First-principles data

[r2SCAN + T-matrix and Boltzmann transport] zinc-blende BP [F-43m], Cr on B's site, charge -1, no free-carrier scattering, 1e20 defects/cm³ (remark: this method missed its lab check on dopants that give free carriers): lattice thermal conductivity at room temperature with defect scattering from the mass difference only = 215 W/(m K), phonon thermal conductivity at room temperature with defect-induced force-constant changes but no mass difference = 238 W/(m K)
[GGA-PBEsol] amorphous SiO2 with 4.1 OH per nm², band of the rock of CH2 bonded to C and N (mixed with the rock of CH3 bonded to C; 2 modes per cell) at the reacting site after the step O-H* + SiMe3(NEt2) → O-SiMe2(NEt2)* + CH4, 1.5 nm² cell (remark: such values missed their lab check in r2SCAN+rVV10; one small patch, and a learned potential made the glass; the product may have lower forms): harmonic vibrational frequency (intensity-weighted average) = 747 1/cm
[r²SCAN] Si (silicon) [Fd3̄m], 30° Shockley partial dislocation with an V interstitial, Burgers vector 1/6⟨112⟩, line along ⟨110⟩, glide plane (111), core structure: glide set, with its core atoms paired along the line, one defect per 15.4 Å of line (remark: not checked against measurements): +2/+1 charge-state transition energy at the dislocation core, referenced to the bulk valence band edge = 0.24 eV, +1/0 charge-state transition energy at the dislocation core, referenced to the bulk valence band edge = 0.53 eV, ε(+2/+1) − E_VBM in the bulk = 0.21 eV, ε(+1/0) − E_VBM in the bulk = 0.57 eV
[DD-RSH-CAM] cubic scandium oxide [Ia3̄], Gd-on-Sc substitution, 24d Wyckoff site with 6 oxygen neighbors, average site–O distance 2.12 Å: shortest Gd–O separation, defect charge 0 = 2.21 Å, magnitude of the Gd displacement from its lattice site for defect charge 0 = 0.04 Å
[r2SCAN+rVV10] InN(101̄0) surface without adsorbates, reaction H2O(g) → OH* + H* (dissociative adsorption; OH goes to the In atom and H to the N atom) at two top atoms that face each other across a trough (bare In and bare N), 1.61 nm² surface cell: ΔE_ZPE of adsorption, prior to reaction = 0.08 eV, zero-point vibrational energy (ZPVE) correction to the reaction energy of the product relative to the separated reactants = 0.08 eV
[BEEF-vdW on rev-vdW-DF2 geometries] unpassivated θ-TaN(0001), Ta-terminated, ordered monolayer of the thiol C6H6S (R-SH → RS* + ½ H2, R = phenyl), 2-molecule cell, 4.48 molecules/nm² (remark: this kind of calculation missed its lab check; such changes were mostly too negative; a ring has leant over, and binds through its carbons): change in work function after coating (Δφ) = -2.07 eV
[TASK on r2SCAN geometries] BP:Ge (F-43m, [Ge] = 2.7×10²¹ cm⁻³, 6.25% of the B sublattice), neutral dopants in a periodic supercell, undoped r2SCAN lattice parameters, without SOC (remark: not checked against measurements; the Fermi level is uncertain): EF − EC = 0.516 eV
[r2SCAN+rVV10] lone F ad-atom on Rh(100) (remark: the program warned about an electronic state): shortest distance to an Rh atom at the most stable adsorption site = 2.08 Å, height above the topmost atom of the clean surface at the most stable adsorption site = 1.60 Å, Bader charge at the lowest-energy site = -0.64 e, magnitude of the adatom's Hirshfeld magnetic moment (spin only) at the lowest-energy site = 0.00 μ_B